KCeO2 (R-3m) was studied in r²SCAN+U, where its electron effective mass equals 0.87 electron masses.